DFT results

With r²SCAN, we obtain for Be2GeON2 (P63mc, No. 186) a ΔH_f of -1.43 eV per atom.

Calculations on Co2CuGe3 (P21/c, No. 14) with r²SCAN yield a ΔH_f of -0.03 eV per atom.